Computed values

At the PET-OMAD-S+D3(BJ) (machine-learned potential) level, AlGaB2N4 (Cm, #8) (+1.2% biaxial strain in the (001) plane) shows an E_strained − E_unstrained of 3.726 meV/atom and an average in-plane normal stress (+ tensile, − compressive) of 5.967 GPa.